Calculated properties

When a (001)-oriented surface of YNiGe2 (yttrium nickel germanide) [Cmcm] (6.2 Å film) is calculated with HSE03, the calculated band gap is 0.0 eV.